Calculations on C15H9NO2 [P-1] with r2SCAN+rVV10 shifted to the HSE06 gap yield a n(0) of 2.04, an electronic contribution to the dielectric constant of 4.17, an optical constant n at 589 nm of 1.96, a long-wavelength birefringence of 0.743, a birefringence Δn at 589 nm of 0.504 and an absorption threshold for vertical transitions at α = 1 μm⁻¹ of 1.63 eV.
With r2SCAN, we obtain for VRuAgO₆ [C2/c] an electric field gradient (EFG) Vzz at silver nuclei of -8.17 ×10²¹ V/m², a silver electric field gradient (EFG) asymmetry parameter of 0.51, an electric field gradient (EFG) Vzz at ruthenium nuclei of 0.91 ×10²¹ V/m², a ruthenium electric field gradient (EFG) asymmetry parameter of 0.80, a Ru quadrupolar coupling constant CQ (absolute value) of 10.1 MHz and a position of the highest-frequency peak in the ruthenium NQR spectrum of 2.77 MHz.
Calculations on Ni₇Mg₃As₄ [C2/m] with r2SCAN yield a real part of the dielectric function at 633 nm of 0.38 and an imaginary part of the dielectric function at 633 nm of 16.
With r2SCAN, we obtain for CaPd2P2 [P4/mmm] a hyperbolic bandwidth of 0.00 eV and an average interband contribution to Im(ε) in the 800–2500 nm range of 26.